| Formula | Symmetry | Theory | Result |
|---|---|---|---|
| Ba2Mg2Zn15 | R-3m | r2SCAN | states at the Fermi level 0.39 per eV per atom |
| Ca2Zn5Si3 | P-4m2, #115 | r2SCAN | plasma frequency 5.04 eV; rms Fermi velocity 7.45 ×10⁵ m/s; resistivity times mean free path 15.9 ×10⁻¹⁶ Ω m²; lowest plasma frequency 2.31 eV; highest plasma frequency 5.96 eV; resistivity times mean free path along best axis 11.8 ×10⁻¹⁶ Ω m² |
| La2Pd3Al4Ge | P-4m2, #115 | r2SCAN | resistivity times mean free path along worst axis 46.2 ×10⁻¹⁶ Ω m² |
| LaAsP | P2_1/c, #14 | r2SCAN | electron mass (at 18° from the normal to the bc plane) 0.26 m_e; electron mass (along b) 0.49 m_e; electron mass (at 18° from c) 0.96 m_e |
| C22H28Cd2Cl2N4O6 | P-1, #2 | r²SCAN+rVV10 | elastic constant (C44) 4.7 GPa; elastic constant (C55) 8.8 GPa; elastic constant (C66) 2.7 GPa; elastic constant (C14) 2.2 GPa; elastic constant (C15) -1.6 GPa; elastic constant (C16) -1.3 GPa |
| RbScGeSe3 | P2_1/m, #11 | r²SCAN+rVV10 | electrons per atom (filled shells, Rb 4p) 6.0; band centre from the valence band top (filled shells, Rb 4p) -11.39 eV; electrons per atom (filled shells, Sc 3d) 1.6; electrons per atom (filled shells, Ge 4s) 1.6; band centre from the valence band top (filled shells, Ge 4s) -7.53 eV; electrons per atom (filled shells, Ge 4p) 2.2 |
| Mg2P2Se6 | C2/m, #12 | r²SCAN+rVV10 | bulk modulus 28 GPa |
| La4BiTe2Se | P2/m | r²SCAN+rVV10 | shear modulus 31.3 GPa; Young's modulus 80.2 GPa; Poisson ratio 0.28; density 6.91 g/cm³; hydrostatic bulk modulus 61.3 GPa; universal anisotropy index 2.8 |
| V6Mo3Mn | P2_1/m, #11 | r2SCAN | electrons per atom (filled shells, V 3d) 3.9; band centre from the Fermi level (filled shells, V 3d) -1.58 eV; electrons per atom (filled shells, Mo 4d) 5.4; band centre from the Fermi level (filled shells, Mo 4d) -2.23 eV; electrons per atom (filled shells, Mn 3d) 5.8; band centre from the Fermi level (filled shells, Mn 3d) -2.26 eV |
| LaAuO | R-3m | HSE06 | calculated band gap 0.92 eV |
| K3U3VSe8 | R-3m, #166 | r²SCAN+rVV10 | calculated whole band gap of the insulating spin 2.68 eV |
| Ca2ZrWO6 | P21/c | r²SCAN+U | elastic constant (C46) 1.9 GPa |